[PBE] Al3 La8 Ni1 in #186: magnetic moment = 0.00 μB per atom